First-principles data

## Rh3Pd (P4/mmm)
PET-OMat-S (machine-learned potential) results
volume: 14 Å³/atom